{"formula": "Au diffusion along the coincidence interface of Cu(111) with Si-terminated 3C-SiC(111)", "case": "matched at 13:9 surface cells, rotated by 13.9°, SiC strained by -1.4% and -1.4%", "xc": "DFT (PBEsol)", "remark": "the same calculation in r2SCAN missed its lab check; an idealized interface", "energy difference between substitutional Au and the most stable state of Au there [eV]": 0.00, "E(Au_Cu + V_Cu pair) − E(most stable Au state there) [eV]": 1.03}